{"compound": "Zn4HgS5", "space_group": "R3m", "method": "PET-MAD-S 1.6 (machine-learned potential)", "G_H [GPa]": 28.10, "Young's modulus (Voigt–Reuss–Hill average) [GPa]": 74.34, "single-crystal elastic constant C11 [GPa]": 111.1, "single-crystal elastic constant C12 [GPa]": 49.00, "single-crystal elastic constant C13 [GPa]": 43.80, "single-crystal elastic constant C33 [GPa]": 134.8}
{"compound": "AgBO2", "space_group": "C2/c", "method": "rVV10", "volume per atom [Å³/atom]": 13}